crystal  space group  system  functional  remark  result
Ge4Si11C  #8  neutral H_i defect, 32-atom cell, chemical potentials of the pure elements  PET-MAD-S 1.6 (machine-learned potential)  -  energy of formation -0.4 eV
GdAl3C3  P63/mmc  neutral C vacancy (3-fold site), 42-atom cell  r²SCAN  -  density of states within about 0.4 eV of the Fermi energy 0.105 states/eV per atom; spin polarization P close to the Fermi level 19.89 %; net spin magnetisation per cell 43.52 μB; largest local magnetic moment (spin contribution) 7.066 μB
SrRuRhP2  I-4m2  -  PET-MAD-S 1.6 (machine-learned potential)  -  bulk modulus K 92 GPa
Fr2PdH6  #225  neutral V_H defect, 36 atoms per supercell  r²SCAN  doubtful: differences from other cells or methods may come from unequal k-meshes, smearings or other settings  largest local magnetic moment (spin contribution) 0.188 μB
ordered ZnS0.4Se0.2Te0.4 (010) surface  #8  8.1 Å slab  GGA-PBEsol  -  E_vac − E_VBM 5.6 eV
ScZr4Cu (110) surface  #123  8.9 Å slab  r²SCAN+SOC  -  density of states within about 0.2 eV of the Fermi energy 1.321 states/eV per atom
BaHfSe3  #63  -  HISS+SOC  -  computed bandgap energy 1.3 eV
Ni2ZnSn4  C2/m  -  HISS  -  cell volume per atom 19 Å³ per atom